DFT results

[hybrid DFT (HSE06)] m-hafnia, Se-for-O substitution, O site, CN = 4 (Hf), d_avg = 2.20 Å, M = 0 μB (q = +6), 1 μB (q = +5), metastable at q = +6 (remark: it has rearranged away from the named sites; one charge is never the lowest (negative U); an unsure charge correction; such energies were too low in their lab check): vertical photoluminescence energy for electron capture at charge +6 = 1.95 eV
[optB88-vdW//rev-vdW-DF2] monoclinic Nb6C5 (remark: not checked against measurements): Gibbs formation energy at 200 °C, harmonic phonons = -0.655 eV atom⁻¹, Gibbs formation energy at 300 °C, harmonic phonons = -0.651 eV atom⁻¹, Gibbs formation energy at 400 °C, harmonic phonons = -0.647 eV atom⁻¹
[DFT (r2SCAN)] a-In-Ga-O (cation ratio In:Ga = 2:1), O atom (bonded to 4 In; 2.72 Å from the defect) at an O vacancy holding two H (charge +2; as one H on metal and a hydroxyl; the missing O was bonded to 4 In; nearest metals In at 2.1 Å, In at 2.2 Å, In at 2.3 Å, In at 2.6 Å and In at 3.6 Å) (remark: such values missed their lab check; a learned potential made the glass): ¹⁷O quadrupolar coupling constant C_Q = -3.15 MHz, ηQ = 0.75
[scalar-relativistic r2SCAN] isolated N⁰–Tc⁰ atom pair, different orbitals for different spins, lowest state found: ⟨S²⟩(R = 1 Å) = 2.00, ⟨S²⟩(R = 1.1 Å) = 2.00, ⟨S²⟩(R = 1.2 Å) = 2.00, ⟨S²⟩(R = 1.3 Å) = 2.01, ⟨S²⟩(R = 1.4 Å) = 2.01
[harmonic transition-state theory on RPBE//rev-vdW-DF2] loss of one F atom from adsorbed SiHF3 to the Rh(111) surface, leaving SiHF2* and F* (remark: it probably has a faster way to split; DFT didn't follow the whole path): log10(k_rev/s⁻¹) at 300 °C, per site at unit coverages = 10.8, log10 of the reaction probability per gas-surface collision at 300 °C = -15.2
[rev-vdW-DF2] 6-atom ruthenium nucleus on the surface of monolayer MoS2, lowest-energy structure found, unreacted with the surface (remark: the same calculation in r2SCAN+rVV10 missed its lab check; rests on an intact structure that is metastable against reacting with the surface; its magnetic state differs between methods): energy required to break up into separate 4- and 2-atom clusters on the surface = 2.35 eV
[DFT (r2SCAN)] wurtzite aluminum nitride, Pt-for-Al substitution, most favourable atomic arrangement for each defect charge (remark: not checked against measurements): relaxation volume in charge state 0 = 7.9 Å3, slope of the defect formation energy versus biaxial strain in the (001) plane (tensile positive) for charge state 0 = -122 meV/%, dE_f/dε (uniaxial stress ∥ [100], tensile ε > 0, q = 0) = -44 meV/%
[hybrid DFT (HSE06)] wurtzite gallium(III) nitride in P63mc, no. 186, interstitial Ti atom, charge +3, spin 1/2, about Cs symmetry, nucleus: N with 1 Ti at 1.83 Å and 3 Ga at 1.98 to 2.05 Å, 1.83 Å from the atom with the most spin: spin-up minus spin-down p occupation in the atom's PAW sphere = -0.029 electrons